First-principles data

* TaPdNiTe3 (tantalum palladium nickel telluride), neutral Pd-on-Ni antisite (Pd(Ni)) in a sheet, 36-atom cell, from the pure elements: DFT-PBEsol formation energy 0.2 eV
* ZrAgZn2 intermetallic (space group P4/mmm), neutral Zn-on-Zr antisite (Zn(Zr)), 32-atom cell, from the pure elements: r2SCAN+D3(BJ)-ATM formation energy 0.7 eV
* K2ZnTe2 (potassium zinc telluride) (space group C2/c), neutral Cu interstitial defect (Cu(i)), 30-atom cell, from the pure elements: DFT-PBEsol formation energy 2.0 eV
* Mg4GaSn3 intermetallic (space group P4/mmm), neutral Sn self-interstitial (Sn(i)), 32-atom cell, from the pure elements: DFT-PBEsol formation energy 0.7 eV
* CaRh2Ge2 (calcium rhodium germanide) (space group P4/nmm), neutral Ca vacancy defect (Vac(Ca)), 30-atom cell, from the pure elements: DFT-r2SCAN formation energy 3.4 eV
* CaAg2Cu9 intermetallic (space group C2/m), neutral Cu vacancy defect (Vac(Cu)) (site 2 of 3), 36-atom cell, from the pure elements: DFT-PBEsol formation energy 0.7 eV
* Cs2RuCl5Br (space group I4mm), neutral Br vacancy defect (Vac(Br)), 36-atom cell, from the pure elements: DFT-PBEsol formation energy 1.5 eV
* Mg4In2N (magnesium indium nitride) (space group I4_1/amd), neutral Mg vacancy defect (Vac(Mg)) (11-fold site), 28-atom cell, from the pure elements: DFT-r2SCAN formation energy 1.3 eV
* Mo7Ag intermetallic (space group P4/mmm), neutral Mo vacancy defect (Vac(Mo)) (site 2 of 3), 32-atom cell, Mo-rich: DFT-r2SCAN formation energy 3.0 eV
* Ta2NbMo3 intermetallic (space group P4/mmm), neutral Mo-on-Ta antisite (Mo(Ta)), 24-atom cell, from the pure elements: PET-OMAD-S (machine-learned potential) formation energy 0.2 eV
* Li2CrCl4 (space group C2/c), neutral Li vacancy (6-fold site), 28-atom cell, from the pure elements: DFT-r2SCAN (remark: not the ground state) formation energy 2.7 eV
* In3Al4As7 (indium aluminum arsenide) (space group Cm), neutral As vacancy defect (Vac(As)) (site 5 of 7), 42-atom cell, from the pure elements: PET-OMat-S+D3(BJ) (machine-learned potential) formation energy 1.9 eV
* Ti6Bi2N (titanium bismuth nitride) (space group P-3m1), neutral O interstitial defect (O(i)), 27-atom cell, from the pure elements: DFT (LDA) (remark: doubtful: it includes the strain energy of another functional's geometry) formation energy -5.0 eV
* Y2TiNbGe2 (yttrium titanium niobium germanide) (space group P-4m2), neutral Y vacancy defect (Vac(Y)), 24-atom cell, from the pure elements: DFT-r2SCAN formation energy 3.4 eV
* ordered In0.75Al0.25P0.5Sb0.5 (space group Amm2), neutral P-on-Sb antisite (P(Sb)) (next to 2 Al and 2 In), 32-atom cell, from the pure elements: r2SCAN+SOC (remark: doubtful: it includes the strain energy of another functional's geometry) formation energy -0.3 eV
* hcp Ru (space group P63/mmc), neutral Ru interstitial, 36-atom cell, from the pure elements: DFT-r2SCAN formation energy 10.1 eV
* Zr8N2O (space group C2/m), neutral N vacancy defect (Vac(N)), 33-atom cell, from the pure elements: PET-MAD-S 1.6 (machine-learned potential) formation energy 4.4 eV
* ZrAuZn2 (space group F-43m), neutral Zn vacancy (next to 4 Zn and 4 Zr), 32-atom cell, from the pure elements: DFT-HSE06 (remark: doubtful: it includes the strain energy of another functional's geometry) formation energy -0.1 eV
* Cd2Hg2Zn3Te7 (space group Cm), neutral Cd-on-Hg antisite (site 2 of 2), 42-atom cell, from the pure elements: PET-MAD-S 1.6 (machine-learned potential) formation energy -0.7 eV
* ordered Mg0.75Cd0.125Zn0.125O (space group C2/m), neutral O vacancy defect (Vac(O)) (site 2 of 4), 32-atom cell, from the pure elements: DFT-r2SCAN formation energy 5.0 eV
* NbPd14Au intermetallic (space group P4/mmm), neutral Pd vacancy defect (Vac(Pd)) (site 1 of 5), 32-atom cell, from the pure elements: mBEEF (remark: doubtful: it includes the strain energy of another functional's geometry) formation energy 1.5 eV
* Mg2Au intermetallic (space group Pnma), neutral Au-on-Mg antisite (Au(Mg)) (site 1 of 2), 24-atom cell, Au-rich: PET-OMAD-S (machine-learned potential) formation energy -0.8 eV
* LaY3Te4 (lanthanum yttrium telluride) (space group Cmmm), neutral Te vacancy defect (Vac(Te)) (next to 1 La and 5 Y), 48-atom cell, from the pure elements: DFT-PBEsol formation energy 3.5 eV
* ZrTaSi (space group P4/nmm), neutral B interstitial, 24-atom cell, from the pure elements: DFT-r2SCAN formation energy 1.0 eV
* Sr8ZnBi5 intermetallic (space group I-4), neutral Bi self-interstitial (Bi(i)), 28-atom cell, from the pure elements: DFT-PBEsol (remark: doubtful: a label or description may not fit the structure that was computed) formation energy -1.9 eV
* Ta2Nb3C2N3 (space group P3m1), neutral C self-interstitial (C(i)), 40-atom cell, from the pure elements: DFT-PBEsol (remark: doubtful) formation energy 0.6 eV
* Mg4IrCu intermetallic (space group P4/mmm), neutral Mg-on-Cu antisite (Mg(Cu)), 24-atom cell, from the pure elements: DFT-HSE06 (remark: doubtful: it includes the strain energy of another functional's geometry) formation energy 0.8 eV
* Ta5WAl2C4 (space group P-3m1), neutral Ta vacancy (site 3 of 3), 48-atom cell, from the pure elements: vdW-DF-cx (remark: doubtful: it includes the strain energy of another functional's geometry) formation energy 5.1 eV
* W7Mo5 intermetallic (space group Cmmm), neutral W vacancy defect (Vac(W)) (site 3 of 3), 24-atom cell, W-rich: PET-OMAD-S (machine-learned potential) formation energy 3.3 eV
* MgLaPtGe2 (space group I-4m2), neutral Ge vacancy, 25-atom cell, from the pure elements: vdW-DF3-opt2 (remark: doubtful: it includes the strain energy of another functional's geometry) formation energy 1.3 eV
* MgIn8Bi6 intermetallic (space group R-3), neutral In vacancy defect (Vac(In)) (11-fold site), 30-atom cell, from the pure elements: PET-OMAD-S (machine-learned potential) formation energy 0.4 eV
* Zr4Co7Ge6 (space group Im-3m), neutral Co-on-Zr antisite, 34-atom cell, from the pure elements: r2SCAN+rVV10 (remark: doubtful: it includes the strain energy of another functional's geometry) formation energy 3.2 eV